Calculated properties

With r²SCAN+U, we obtain for CaCu<sub>3</sub>O<sub>4</sub> in Pm-3n (temperature: 300, grain: 50) (remark: without scattering by spins) a lattice thermal conductivity in its best direction at 300 K by the Boltzmann equation in r2SCAN+U of 17.35 W/(m K), a mean lattice thermal conductivity with one isotope of each element at 300 K by the Boltzmann equation in r2SCAN+U of 17.83 W/(m K), a lattice thermal conductivity along a at 300 K by the Boltzmann equation in r2SCAN+U of 17.35 W/(m K), a lattice thermal conductivity along b at 300 K by the Boltzmann equation in r2SCAN+U of 17.35 W/(m K) and a lattice thermal conductivity along c at 300 K by the Boltzmann equation in r2SCAN+U of 17.35 W/(m K). Calculations on ReSTe in F-43m (temperature: 600, bands: hse06, carriers: holes, doping: 19) with AMSET without the carriers' screening of phonons (r²SCAN's bands fitted to HSE06's, with spin-orbit coupling) yield a share of polar phonons in the pure crystal's scattering of holes at 600 K of 78 %, a rate at which polar phonons scatter holes in the pure crystal at 600 K of 7.2 per ps, a conductivity with 10¹⁹ holes per cm³ at 600 K by AMSET of 473 S/cm and a Seebeck coefficient with 10¹⁹ holes per cm³ at 600 K by AMSET of 340 μV/K.